We ran PET-OMat-S (machine-learned potential) on cubic Cu₃PTe₄ [P4̄3m] (remark: metallic, and in good metals electrons carry most of the heat; the lattice part leaves out scattering by electrons, so may be too high) and found that its lowest optical phonon at the zone centre (negative if imaginary) is 51.28 cm⁻¹, its mean lattice thermal conductivity at 300 K is 3.789 W/(m K) and its mean lattice thermal conductivity at 300 K with a single isotope of each element is 3.819 W/(m K).